Q: What does DFT-r2SCAN give for Sc3SnO (space group Pm-3m, No. 221)?
A: The ΔHf is -1.61 eV per atom.

Task: estimate the r²SCAN+rVV10 with HSE06 band edges result for the Cu2ZnGeTe4 (001)/BaSnO3 (100) heterojunction.
Answer: Ev(Cu2ZnGeTe4) - Ev(BaSnO3) 2.31 eV and Ec(Cu2ZnGeTe4) - Ec(BaSnO3) 0.118 eV

Q: What does r²SCAN+rVV10 with HSE06 band edges give for the CsPbF3 (100)/BaO2 (001) heterojunction?
A: The Ev(CsPbF3) - Ev(BaO2) is 0.607 eV and the Ec(CsPbF3) - Ec(BaO2) is -0.489 eV.

Task: estimate the r²SCAN+rVV10 result for Pnma PdSi(011) on P63mc InN(10-10) (remark: this method failed a lab check: work of separation).
Answer: work of separation per unit area 2.92 J m-2

Q: What does derived from HSE06 and from an estimate of the branch point (r²SCAN+rVV10) give for MgGeAs2 (space group I-42d)?
A: The shifted BPE referenced to the top of the valence band is 0.509 eV.

Task: estimate the DFT-r2SCAN result for Lu3Si5 on Si(001).
Answer: interface energy 0.831 J m-2

Q: What does r²SCAN with HSE06 band edges give for GaLa/a-HfO2 (remark: a learned potential made the glass; doubtful)?
A: The p-type Schottky barrier is 4.63 eV.

Task: estimate the r²SCAN+rVV10 with HSE06 band edges result for the Ag (111)/MoSe2 (0001) contact (remark: this method failed a lab check: a barrier's change between two metals on one substrate).
Answer: n-type Schottky barrier 0.404 eV and p-type Schottky barrier 0.998 eV

Q: What does r²SCAN+rVV10 give for the ZnSnF6 (01-12)/AgScO2 (0001) interface?
A: The work of separation per unit area is 0.426 J m-2, the shortest interatomic distance across the interface is 2.26 Å and the interface dipole (ID) is 1.73 eV.

Q: What does r²SCAN+rVV10 give for the IrGe (001)/ferroelectric orthorhombic HfO2 (100) interface?
A: The shortest interatomic distance across the interface is 1.89 Å and the interface dipole (ID) is 0.128 eV.

Task: estimate the r²SCAN+rVV10 with HSE06 band edges result for Fm-3m CaSe(100) on P-3m1 CaMg2N2(0001).
Answer: Ev(CaSe) - Ev(CaMg2N2) -1.09 eV and Ec(CaSe) - Ec(CaMg2N2) -1.55 eV

Q: What does r²SCAN+rVV10 with HSE06 band edges give for the LiAlO2 (100)–Ba (110) interface?
A: The n-type Schottky barrier is 0.719 eV.

Task: estimate the DFT-HSE06 result for Ba3GaO5 (space group I4/mcm, No. 140).
Answer: theoretical E_gap 0.00 eV

Q: What does r²SCAN+rVV10 with HSE06 band edges give for the Na2S (111)/CaI2 (0001) heterojunction?
A: The Ev(Na2S) - Ev(CaI2) is 2.29 eV and the Ec(Na2S) - Ec(CaI2) is 1.59 eV.

Q: What does r²SCAN+rVV10 give for the (11-1) face of CuGe2As3 (space group Cc, No. 9)?
A: The surface energy is 0.86 J m-2.

Task: estimate the r²SCAN+rVV10 result for I-42m Cu2ZnGeS4(001) on P-43m Cu3NbS4(100).
Answer: shortest interatomic distance across the interface 2.25 Å

Q: What does DFT-r2SCAN give for Sc3PbN (space group Pm-3m)?
A: The ΔHf is -1.19 eV per atom.

Task: estimate the r²SCAN+rVV10 result for the δ-NbN (100)/Cu (100) interface, lattice match 3.
Answer: work of separation per unit area 2.17 J m-2, shortest interatomic distance across the interface 2.18 Å and contact potential difference Φ(NbN) − Φ(Cu) -1.84 eV

Q: What does r²SCAN+rVV10 give for the OsAs2 (010)/Si3Ge (210) [diamond structure (310)] interface?
A: The work of separation per unit area is 1.94 J m-2, the shortest interatomic distance across the interface is 2.38 Å and the interface dipole (ID) is -0.158 eV.

Task: estimate the DFT-r2SCAN result for Y3ScO6 (space group R-3, No. 148).
Answer: ΔHf -3.87 eV per atom

Task: estimate the r²SCAN+rVV10 with HSE06 band edges result for the CoAsS (100)/MoSe2 (0001) heterojunction, lattice match 2.
Answer: Ev(CoAsS) - Ev(MoSe2) -0.597 eV and Ec(CoAsS) - Ec(MoSe2) -0.214 eV

Task: estimate the r²SCAN+rVV10 result for I-42m Cu2HgGeS4(001) on Amm2 BaTiO3(100).
Answer: work of separation per unit area 0.883 J m-2, shortest interatomic distance across the interface 1.92 Å and interface dipole (ID) -0.329 eV

Q: What does r²SCAN+rVV10 give for I4/mcm Fe2B(211) on F-43m AlP(110)?
A: The shortest interatomic distance across the interface is 2.00 Å and the interface dipole (ID) is 0.218 eV.

Q: What does DFT-r2SCAN give for Y6Cu2In (space group Immm)?
A: The ΔHf is -0.27 eV per atom.

Q: What does r²SCAN+rVV10 give for the WC (11-20)/CdAs2O6 (10-10) interface?
A: The shortest interatomic distance across the interface is 1.79 Å and the interface dipole (ID) is -1.67 eV.

Task: estimate the r²SCAN+rVV10 result for the ZrCl2 (0001)/Sr2PdO3 (001) interface.
Answer: work of separation per unit area 0.321 J m-2, shortest interatomic distance across the interface 3.17 Å and interface dipole (ID) 0.276 eV

Task: estimate the DFT-r2SCAN result for Nb12Sn3Sb (space group Pmmm, No. 47).
Answer: cell volume per atom 18.6 Å3/atom

Task: estimate the r²SCAN+rVV10 with HSE06 band edges result for the monolayer PtTe2/PdTe2 interface (remark: this method failed a lab check: a barrier's change between two contacts, against spectra).
Answer: n-type Schottky barrier 0.661 eV and p-type Schottky barrier -0.00948 eV

Q: What does r²SCAN+rVV10 with HSE06 band edges give for the CaS (100)/NdSF (001) heterojunction (remark: 4f levels left out)?
A: The Ev(CaS) - Ev(NdSF) is 0.0157 eV and the Ec(CaS) - Ec(NdSF) is 1.36 eV.

Task: estimate the r²SCAN+rVV10 result for the Ta (110)/Rh (111) interface, lattice match 3.
Answer: work of separation per unit area 6.08 J m-2, shortest interatomic distance across the interface 2.44 Å and contact potential difference Φ(Ta) − Φ(Rh) -0.245 eV

Q: What does HSE06 + spin-orbit coupling give for the interface of Si0.5Ge0.5 with Ge (substrate: Si0.5Ge0.5(001))?
A: The Ec(Ge) - Ec(Si0.5Ge0.5) is 0.238 eV, the Ev(Si0.5Ge0.5) - Ev(Ge) is -0.525 eV, the theoretical band gap of Si0.5Ge0.5 is 0.968 eV and the theoretical band gap of Ge is 0.681 eV.

Q: What does r²SCAN+rVV10 give for the SrRuO3 (010)/ZrMo2 (100) interface?
A: The work of separation per unit area is 6.09 J m-2, the shortest interatomic distance across the interface is 1.97 Å and the contact potential difference Φ(SrRuO3) − Φ(ZrMo2) is 1.16 eV.